Calculated properties

* beta-Ga<sub>2</sub>O<sub>3</sub> (No. 12), Co<sub>Ga</sub> defect, charge +1, spin 1/2, on the Ga site with 6 O at a mean 2.00 Å, about Cs symmetry, nucleus: Ga with 4 O at 1.83 to 1.91 Å, 3.4 Å from the atom with the most spin, mean of 2 alike: PBEsol on HSE06 geometries (remark: the isotropic part lacks core polarization) isotropic hf interaction constant a of ⁶⁹Ga -0.48 MHz, b(⁶⁹Ga) (axial hf term, A∥ = a + 2b) 0.50 MHz
* GaN, Cr<sub>Ga</sub> defect, charge 0, spin 3/2, about C1 symmetry, nucleus: Ga with 4 N at 1.92 to 1.95 Å, 3.23 Å from the atom with the most spin: PBEsol on HSE06 geometries (remark: the isotropic part lacks core polarization) isotropic hf interaction constant a of ⁶⁹Ga 46.6 MHz, b(⁶⁹Ga) (axial hf term, A∥ = a + 2b) 1.28 MHz